* 3C-SiC (F-43m) with Pb on 6.25% of the C sites (3.0×10²¹ cm⁻³), periodic array of neutral dopants, at the undoped r2SCAN lattice, no spin-orbit coupling: TASK on r2SCAN geometries (remark: not checked against measurements; the doped cell is a semimetal; the conduction band edge is ill-defined) shift with doping of the lowest-lying state of the split conduction band minimum (CBM) -1.042 eV, Bloch spectral weight of the lowest-lying level of the split CB edge 29 %, change in energy on doping of the second-lowest level arising from the conduction band edge splitting 0.319 eV, spectral weight of the second-lowest level of the split conduction band edge 62 %